Simulation summary

Compound & Space group & System & Method & Result \\
\hline
cubic C & Fd-3m & B_C center, 1 in 32 & r²SCAN & unit cell dimension a 3.569 Å; mean distance between the dopant and its 4 nearest neighbours 1.588 Å; lattice volume change on a per-atom basis 0.999 % \\
GeSi2N4 & Cc & In substituting for Ge, 1 in 4 & PBEsol & unit cell dimension a 6.576 Å; b 9.465 Å; unit cell dimension c 5.731 Å; mean distance between the dopant and its 4 nearest neighbours 2.056 Å; lattice volume change on a per-atom basis 3.335 % \\
Au3Cu & P4/mmm & Co substituting for Cu, 1 in 8 & PBEsol & unit cell dimension a 2.876 Å; unit cell dimension c 7.528 Å; mean distance between the dopant and its 12 nearest neighbours 2.717 Å; lattice volume change on a per-atom basis -0.043 % \\
trigonal ordered GaTe0.25Se0.25S0.5 & P3m1 & - & PBE+D3(BJ) & unit cell dimension a 3.777 Å; unit cell dimension c 15.94 Å \\